Calculated properties

compound  symmetry  functional  computed smallest direct gap [eV]  observed
Ba$_2$PbSnCl$_8$  P4mm  HSE06@PBE  4.012  -
Cu$_6$TaNbS$_8$  P$\bar{4}$2m  PBE  1.974  -
InGaSSe  P3m1  HSE06  1.593  -
27R-carborundum  -  GFN1-xTB (tight binding)  3.118  SiC (3C, F-43m): smallest direct gap 6.0 eV (298 K)